orthorhombic HfTi2Al in Cmcm; r²SCAN; volume: 17.8 Å³/atom
Na3Zn2Bi3 in Cmcm; LDA; volume: 25.9 Å³/atom